Calculated properties

compound	system	theory	remark	result
bare Cu(100) surface	Si atom (in SiH3; bonded to 3 H, and to 4 Cu of the surface; one of 2 alike) of reacted Si2H6 (split into 2 × SiH3 (on Cu)), surface concentration Γ = 0.99 nm⁻²	r²SCAN ΔSCF on r²SCAN+rVV10 geometries	not checked against measurements; other products may be lower	EB(Si 2p3/2) + Φ(adsorbate-free surface) − EB(Si 2p3/2, Si bonded to 3 H and Si in Si2H6 gas) -2.02 eV; initial-state term of ΔEB(Si 2p3/2) relative to Si bonded to 3 H and Si in gaseous Si2H6 (adsorbate-free work function φ added to the surface EB) 1.11 eV; final-state part of ΔBE(Si 2p3/2) vs. Si bonded to 3 H and Si in Si2H6(g) (work function Φ of the adsorbate-free surface added) -3.13 eV
gas-phase dissociative ionization e⁻ + Ti(C5Me5)H3 → Ti(C5Me5)H2 + H⁺ + 2 e⁻	-	B2GP-PLYP-D3(BJ)//ωB97X-D3(BJ)	not checked against measurements	thermochemical threshold at 0 K 16.09 eV